We ran r2SCAN+U on La2NiCoO6 in R-3 and found that its FM stabilisation energy with both spin configurations on a common structure is 57.1 meV per magnetic atom, its change in E$_{AFM}$ − E$_{FM}$ per 1% volume expansion is -0.16 meV per magnetic atom, its relative volume excess of the ferromagnetic state over the antiparallel spin state is -0.03 % and its ratio of magnetic moment magnitudes, parallel to antiparallel spin order is 1.06.